CuGaTe2 (P3m1) by HSE06 with spin–orbit coupling → S<sub>undoped</sub>(300 K) -24 uV/K, S<sub>undoped</sub>(600 K) -31 uV/K, S<sub>undoped</sub>(900 K) -55 uV/K
ZnAl4As4Se (R3m) by HSE06 with spin–orbit coupling → intrinsic S<sub>aa</sub>(900 K) -496 uV/K, Seebeck coefficient S<sub>c</sub> of the undoped material at 900 K -831 uV/K
In<sub>4</sub>Sb<sub>2</sub>S<sub>9</sub> (P-3c1, no. 165) by HSE06 with spin–orbit coupling → intrinsic S<sub>aa</sub>(900 K) -552 uV/K
Bi<sub>4</sub>SiSe<sub>7</sub> (P-3m1, no. 164) by r²SCAN with spin–orbit coupling (remark: The undoped crystal's own electrons and holes change the coefficient by 10 μV/K or more up to 10¹⁹ per cm³ at 300 K, up to 10²⁰ at 600 K and up to 10²¹ at 900 K, and the second set's often at heavier doping and lower temperature too. Those values, of which some even have their sign reversed, hang on the gap, and on giving electrons and holes the same relaxation time. r2SCAN usually makes a gap too narrow. HSE06 gives these bands a gap of 0.22 eV) → Seebeck coefficient S<sub>c</sub> of the undoped material at room temperature 68 uV/K, Seebeck coefficient S<sub>c</sub> of the undoped material at 600 K 143 uV/K, Seebeck coefficient S<sub>c</sub> of the undoped material at 900 K 133 uV/K
CaYCuTe<sub>2</sub>Se (Cmcm, no. 63) by r²SCAN with spin–orbit coupling (remark: The undoped crystal's own electrons and holes change the coefficient by 10 μV/K or more up to 10¹⁹ per cm³ at 900 K, and the second set's often at heavier doping and lower temperature too. Those values hang on the gap, and on giving electrons and holes the same relaxation time. r2SCAN usually makes a gap too narrow. HSE06 gives these bands a gap of 1.01 eV) → intrinsic S<sub>aa</sub>(300 K) -198 uV/K, intrinsic b-axis thermopower at room temperature 168 uV/K
CuAuSe4 (P21/m) by HSE06 with spin–orbit coupling → undoped Seebeck coefficient along the second-best conducting direction at 900 K 269 uV/K
Ba<sub>2</sub>Sn (Pnma, no. 62) by r²SCAN with spin–orbit coupling (remark: The undoped crystal's own electrons and holes change the coefficient by 10 μV/K or more up to 10¹⁹ per cm³ at 600 K and up to 10²⁰ at 900 K, and the second set's often at heavier doping and lower temperature too. Those values, of which some even have their sign reversed, hang on the gap, and on giving electrons and holes the same relaxation time. r2SCAN usually makes a gap too narrow. HSE06 gives these bands a gap of 0.38 eV) → Seebeck coefficient S<sub>c</sub> of the undoped material at 900 K -131 uV/K
ordered Hf<sub>0.5</sub>Ti<sub>0.5</sub>S<sub>3</sub> (Pm, no. 6) by HSE06 with spin–orbit coupling → S<sub>undoped</sub>(900 K) 18 uV/K